parallel-plate capacitor of wurtzite-type AlN(0001) with both Pt(111) plates grounded, 10 cation planes thick, fcc Pt strained to fit the film, abrupt single-domain model; PBEsol on r2SCAN+rVV10 geometries (remark: the same calculation in r2SCAN+rVV10 missed its lab check; an electrode reconstructed; includes any change in the interface's bonding); change in the electron barrier on polarization switching (pointing away from the electrode minus toward it): -0.02 eV
short-circuited NbN(111)/wz-Zn0.67Mg0.33O(0001)/NbN(111) heterostructure with each electrode terminated by its N plane, 8 cation planes thick, ordered alloy with zigzag chains of the rarer cation, rock-salt NbN strained to fit the film, abrupt single-domain model; r2SCAN+rVV10 (remark: this method missed its lab check; an electrode reconstructed; a band edge is near the Fermi level in r2SCAN+rVV10, so carriers may spill into the film; includes any change in the interface's bonding); change in the electron barrier on polarization switching (pointing away from the electrode minus toward it): -0.21 eV; change in the electron barrier on polarization switching (pointing away from the electrode minus toward it, scaled to a thick film): -0.21 eV; effective screening length: -0.011 Å
a shorted capacitor of polar (Pca21) Hf0.5Zr0.5O2 (001) between Nb-ended NbN(111) electrodes, 8 cation planes thick, ordered alloy, rock-salt NbN strained to fit the film, abrupt single-domain model, polarization counted from cubic fluorite; RPBE on r2SCAN+rVV10 geometries (remark: the same calculation in r2SCAN+rVV10 missed its lab check; an electrode reconstructed; a band edge may be pinned at the Fermi level; includes any change in the interface's bonding); change in the electron barrier on polarization switching (pointing away from the electrode minus toward it): 0.55 eV
a shorted capacitor of polar (Pca21) Hf0.5Zr0.5O2 (001) between Ti-ended TiN(111) electrodes, 8 cation planes thick, ordered alloy, rock-salt TiN strained to fit the film, abrupt single-domain model, polarization counted from cubic fluorite, with 1/2 F added for each outermost cation at its top interface, at the bottom electrode; LDA on r2SCAN+rVV10 geometries (remark: the same calculation in r2SCAN+rVV10 missed its lab check; sensitive to spin; includes any change in the interface's bonding); change in the electron barrier on polarization switching (pointing away from the electrode minus toward it): 0.30 eV